First-principles data

Formula, Symmetry, Case, Method, Remark, Result
hcp cobalt(0001) slab, -, d_slab = 11.9 Å, PBEsol, -, DOS within ~0.2 eV of EF 0.812 states/eV per atom; spin polarization P close to the Fermi level -63.08 %; largest on-site spin moment 1.796 μ_B
CrB-type VB, Cmcm, "(001) surface, 4.5 Å film", PBEsol, doubtful, DOS within ~0.2 eV of EF 0.447 states/eV per atom